Simulation summary

1. Zr4InC2S [P-6m2], V_C×, 32-atom cell: r2SCAN+SOC density of states within about 0.4 eV of the Fermi level 0.360 states/eV per atom
2. K3Ta2PbO9 [P-3m1], Pb_Ta×, 30-atom cell: HSE density of states within about 0.4 eV of the Fermi level 0.489 states/eV per atom
3. W2Ir9Pt [P4/mmm], V_Ir× (site 4 of 4), 48-atom cell: r2SCAN+SOC density of states within about 0.4 eV of the Fermi level 0.656 states/eV per atom
4. Ca3ZnAl3Sn2 [P31m], In_Sn, 1 in 12: GGA-PBEsol density of states within about 0.4 eV of the Fermi level 0.362 states/eV per atom